Calculated properties

Calculations on LaCr2SiGeC (P4mm) with PBEsol+DMFT yield a long-time d-shell moment in the paramagnet (maximum over sites) of 1.008 μB, a largest unscreened (instantaneous) d-shell local moment of 2.167 μB and a m*/m_band of 2.041.
Calculations on VReFe4 (F-43m) (under biaxial strain of +2% in the (001) plane) with PBEsol+DMFT yield a long-time d-shell moment in the paramagnet (maximum over sites) of 0.693 μB, a largest unscreened (instantaneous) d-shell local moment of 1.911 μB and a m*/m_band of 1.801.
With PBEsol+DMFT, we obtain for LiLa2RuO6 (P2_1/c) (+1% [100] uniaxial strain) a long-time d-shell moment in the paramagnet (maximum over sites) of 2.328 μB and a largest unscreened (instantaneous) d-shell local moment of 2.651 μB.
With PBEsol+DMFT, we obtain for MoRh6Sn (P4/mmm) a long-time d-shell moment in the paramagnet (maximum over sites) of 0.095 μB, a largest unscreened (instantaneous) d-shell local moment of 1.776 μB and a m*/m_band of 1.156.
With PBEsol+DMFT, we obtain for Ta2NiAs (P2_1/m) a long-time d-shell moment in the paramagnet (maximum over sites) of 0.057 μB, a largest unscreened (instantaneous) d-shell local moment of 1.029 μB and a m*/m_band of 1.093.
Calculations on MnRuSi2 (P2_1) (using the MnFeSi2 cell parameters) with PBEsol+DMFT yield a long-time d-shell moment in the paramagnet (maximum over sites) of 0.568 μB, a largest unscreened (instantaneous) d-shell local moment of 1.900 μB and a m*/m_band of 1.541.
Calculations on HfFe4Al8 (I4/mmm) with PBEsol+DMFT yield a long-time d-shell moment in the paramagnet (maximum over sites) of 0.875 μB, a largest unscreened (instantaneous) d-shell local moment of 1.851 μB and a m*/m_band of 2.387.
With PBEsol+DMFT, we obtain for RuCoPbO6 (P312) a long-time d-shell moment in the paramagnet (maximum over sites) of 1.197 μB and a largest unscreened (instantaneous) d-shell local moment of 1.999 μB.